Q: What does DFT-r2SCAN give for Au2ScY (P4/mmm)?
A: The L* value is 70, the a* is 10, the b* is 15 and the C* value in CIELAB color space is 18.

Task: estimate the DFT-r2SCAN result for Ag8Sn3 (C2/m).
Answer: L* value 87, a* 1, b* 4 and C* value in CIELAB color space 4